Calculated properties

crystal; space group; system; theory; remark; result
MgSiO₃; R3c; uniaxial [0001] strain of +3%, laterally clamped; rigid-ion Morse (force field); -; "E_strain 7.028 meV per atom; uniaxial stress (+ tensile, − compressive) 7.699 GPa"
Pb₂SbVO₆; Amm2; uniaxial strain ∥ [010]: +1%; MACE-MPA-0 (machine-learned potential); -; "E_strain 0.786 meV per atom; uniaxial stress (+ tensile, − compressive) 1.842 GPa"
InCuGeSe₄; I4̄; +1% equibiaxial strain in (001); SevenNet-0+D3(BJ) (machine-learned potential); -; "E_strain 0.471 meV per atom; mean in-plane stress σ∥ (positive = tensile) 0.300 GPa"
β-Ga2O3; C2/m; +4.5% biaxial strain in the (001) plane, other dimensions held; PBEsol; -; "E_strain 45.87 meV per atom; mean in-plane stress σ∥ (positive = tensile) 15.23 GPa"
δ-WN; P-6m2; +1.5% biaxial strain in the (0001) plane; PET-MAD-S 1.6 (machine-learned potential); -; "E_strain 7.189 meV per atom; mean in-plane stress σ∥ (positive = tensile) 7.270 GPa"
Cu₃NaF₇; C2/c; -4.5% (010) biaxial strain, out-of-plane dimension fixed; PET-OMat-S (machine-learned potential); -; "E_strain 30.01 meV per atom; mean in-plane stress σ∥ (positive = tensile) -9.483 GPa"
SnSi₂CGe₂; P3m1; -1% equibiaxial strain in (0001); PET-MAD-S 1.6+D3(BJ) (machine-learned potential); -; "E_strain 2.543 meV per atom; mean in-plane stress σ∥ (positive = tensile) -2.164 GPa"
Ge2SSe3; C2; -1% biaxial strain in the (100) plane; SevenNet-0 (machine-learned potential); -; "E_strain 0.212 meV per atom; mean in-plane stress σ∥ (positive = tensile) -0.117 GPa"
Sn₃SiGe₄; P4̄3m; +2.4% equibiaxial strain in (001); MACE-MPA-0 (machine-learned potential); -; "E_strain 5.592 meV per atom; mean in-plane stress σ∥ (positive = tensile) 1.353 GPa"
GaIn₃N₄; Cm; -1.2% equibiaxial strain in (001); GFN1-xTB (tight binding); -; "E_strain 1.729 meV per atom; mean in-plane stress σ∥ (positive = tensile) -1.460 GPa"
Zn₆MgO₇; Cm; +1.5% equibiaxial strain in (001); rigid-ion Morse (force field); -; "E_strain 1.863 meV per atom; mean in-plane stress σ∥ (positive = tensile) 1.653 GPa"
AlPS₄; I222; +0.8% equibiaxial strain in (001); r2SCAN+D3(BJ); -; "E_strain 0.558 meV per atom; mean in-plane stress σ∥ (positive = tensile) 0.494 GPa"
Ni₃Pd; Cmmm; -3.6% equibiaxial strain in (100); MEAM (force field); -; "E_strain 34.56 meV per atom; mean in-plane stress σ∥ (positive = tensile) -12.84 GPa"
Ga₆N₅P; Cm; +3% equibiaxial strain in (001); GFN1-xTB (tight binding); -; "E_strain 12.05 meV per atom; mean in-plane stress σ∥ (positive = tensile) 4.263 GPa"
O1-NiO₂; -; -1% equibiaxial strain in (0001); LDA; -; "E_strain 2.736 meV per atom; mean in-plane stress σ∥ (positive = tensile) -4.866 GPa"
anatase-type SnO₂; -; uniaxial [110] strain of -3%, laterally clamped; PET-OMat-S (machine-learned potential); -; "E_strain 8.403 meV per atom; uniaxial stress (+ tensile, − compressive) -6.458 GPa"
Bi₃SbTe₆; -; isolated sheet, biaxially strained in plane by +1.5%; MACE-MPA-0+D3(BJ) (machine-learned potential); -; "E_strain 3.084 meV per atom; average in-plane stress σ2D (+ tensile, − compressive) 0.972 N/m"
PtMn₃; P6₃/mmc; uniaxial [11̄00] strain of +4.5%, laterally clamped; r2SCAN; doubtful: it includes the strain energy of another functional's geometry; E_strain -0.372 meV per atom
TaTi; Cmmm; uniaxial strain ∥ [100]: +1.5%; EAM (force field); -; "E_strain 0.870 meV per atom; uniaxial stress (+ tensile, − compressive) 1.051 GPa"
Ta2NbC3; C2/m; +1.6% uniaxial strain along [001]; PET-OMat-S (machine-learned potential); -; "E_strain 3.578 meV per atom; uniaxial stress (+ tensile, − compressive) 6.365 GPa"
RuNiCl6; -; sheet, +1% biaxial strain in its plane; LDA; -; "E_strain 1.544 meV per atom; average in-plane stress σ2D (+ tensile, − compressive) 0.664 N/m"
rhombohedral Sb; R-3m; +2% uniaxial strain along [11-20], other dimensions held; PBEsol; -; "E_strain 3.524 meV per atom; uniaxial stress (+ tensile, − compressive) 1.923 GPa"
ZnCdSeTe; R3m; -3.6% (101̄0) biaxial strain, out-of-plane dimension fixed; PBE; -; "E_strain 27.86 meV per atom; mean in-plane stress σ∥ (positive = tensile) -4.426 GPa"
WNbS₂Se₂; -; isolated sheet, biaxially strained in plane by -0.8%; PET-MAD-S 1.6 (machine-learned potential); -; "E_strain 1.568 meV per atom; average in-plane stress σ2D (+ tensile, − compressive) -0.990 N/m"
Sc6InN7; R-3m; +4.5% biaxial strain in the (0001) plane, other dimensions held; PBEsol; doubtful; E_strain 67.73 meV per atom
CdSnTe₂; R3m; +1.5% [11̄00]/[112̄0] shear strain; PET-OMat-S+D3(BJ) (machine-learned potential); -; "E_strain 0.245 meV per atom; shear stress τ 0.140 GPa"
Mn₂LaSi₂; I4/mmm; uniaxial [110] strain of +4.5%, laterally clamped; MACE-MPA-0 (machine-learned potential); -; "E_strain 17.44 meV per atom; uniaxial stress (+ tensile, − compressive) 6.614 GPa"
TiSiO₄; Cmmm; -2.25% (010) biaxial strain, out-of-plane dimension fixed; PET-OMat-S (machine-learned potential); -; "E_strain 23.34 meV per atom; mean in-plane stress σ∥ (positive = tensile) -18.70 GPa"
Ni9Sn2Sb; I4/mmm; +1.5% uniaxial strain along [100]; SevenNet-l3i5 (machine-learned potential); -; "E_strain 0.941 meV per atom; uniaxial stress (+ tensile, − compressive) 1.575 GPa"
Ti₂SrBaO₆; I4mm; uniaxial [100] strain of +2%, laterally clamped; PET-OMAD-S+D3(BJ) (machine-learned potential); -; "E_strain 4.907 meV per atom; uniaxial stress (+ tensile, − compressive) 6.394 GPa"
HfSSe; P3m1; -1.2% equibiaxial strain in (0001); MACE-MPA-0+D3(BJ) (machine-learned potential); -; "E_strain 3.190 meV per atom; mean in-plane stress σ∥ (positive = tensile) -1.918 GPa"
Ni₃CoSi₈; Cmmm; uniaxial strain ∥ [001]: -3%; MACE-MPA-0 (machine-learned potential); -; "E_strain 6.286 meV per atom; uniaxial stress (+ tensile, − compressive) -4.877 GPa"